Computed values

Calculations on Ti$_3$CrAl$_2$C$_2$ (space group P3m1, #156) with r²SCAN (remark: doubtful: the average over energy may be far from the value at the Fermi level itself, and can even change the other way) yield an average DOS within approximately ±0.2 eV of the Fermi level of 0.423 states/eV per atom.